A freestanding sheet of TaNbMo2Se8 was studied in PET-OMat-S (machine-learned potential), where its enthalpy of mixing from the two-dimensional end members NbMoSe4 and TaMoSe4 of the same structure type equals -0.671 meV atom⁻¹.